Calculated properties

Ru2Rh3Pt (Cmcm) by r2SCAN → ε″ (interband, 0.5 eV) 233, ε″ (interband, 0.75 eV) 139, ε″ (interband, 1 eV) 103, ε″ (interband, 1.25 eV) 81, ε″ (interband, 1.5 eV) 62, ε″ (interband, 2 eV) 33
Mg3Cr4(PO4)6 (P-1) by r2SCAN+U shifted to the HSE06 gap → refractive index n (λ → ∞) 1.75, optical permittivity ε_opt 3.06, 589 nm refractive index 1.77, long-wavelength birefringence 0.037, birefringence at 589 nm 0.039, Abbe no. 45
SrCaMg2Ni (P4/mmm) by r2SCAN → ρλ along the worst axis 21.9 ×10⁻¹⁶ Ω m², transport spin polarisation 7 %
Hf3Ru4Sn (Pmmm), ruthenium-99 Mössbauer spectra by r2SCAN → mean isomer shift δ with respect to metallic ruthenium -0.30 mm/s
C15H16Br2Cl2O4V (P2/c) by r2SCAN+rVV10 → net magnetic moment μ 0.00 μB/atom
CsLiNpBr6 (P-31c) by HSE06 → calculated direct band gap 3.25 eV
Rb2Sr2(CO3)3 (I213) by r2SCAN → rubidium electric field gradient (Vzz) -1.68 ×10²¹ V/m², (Vxx − Vyy)/Vzz at the Rb site 0.00, absolute value of eQV_zz/h at the rubidium nucleus 5.43 MHz, frequency of the uppermost Rb NQR line 2.71 MHz, strontium electric field gradient (Vzz) 5.86 ×10²¹ V/m², (Vxx − Vyy)/Vzz at the Sr site 0.00
Fr4PoSe (P4/mmm) by HSE06 → calculated electronic band gap 1.82 eV
CsY2InS4 (P-6m2) by r2SCAN+rVV10 → hole effective mass mh* in the (001) plane 1.8 mₑ, hole effective mass along the c axis 0.58 mₑ
K2CuRhCl6 (Fm-3m) by r2SCAN → number of electrons in occupied 3p states per K atom 6.0, potassium 3p band centre (filled states only, valence band top at zero) -12.64 eV, number of electrons in occupied 3d states per Cu atom 9.7, copper 3d band centre (filled states only, valence band top at zero) -1.03 eV, number of electrons in occupied 4d states per Rh atom 7.7, rhodium 4d band centre (filled states only, valence band top at zero) -1.93 eV
ScIn (P4/mmm) by r2SCAN → ρλ along the worst axis 18.9 ×10⁻¹⁶ Ω m²
FeGa2Se2S2 (C2) by r2SCAN → selenium 4p band centre (filled states only, valence band top at zero) -3.12 eV, number of electrons in occupied 3p states per S atom 4.7, sulfur 3p band centre (filled states only, valence band top at zero) -3.58 eV